We ran HSE06 on Al6P5As in P-4m2, tetragonal (+1.6% strain along [001], no Poisson relaxation) and found that its calculated electronic band gap is 2.11 eV.

We ran HSE06 on LiBa4CuC2O10 in I-42m, tetragonal and found that its calculated smallest direct gap is 3.459 eV.